Simulation summary

LaCrO4 [P21/c] was studied in hybrid DFT (HSE06), where its calculated minimum direct band gap equals 2.40 eV. Within hybrid DFT (HSE06), monoclinic magnesium pyrosulfate [C2] is found to have a calculated minimum direct band gap of 7.73 eV and a density of 2.32 g/cm³.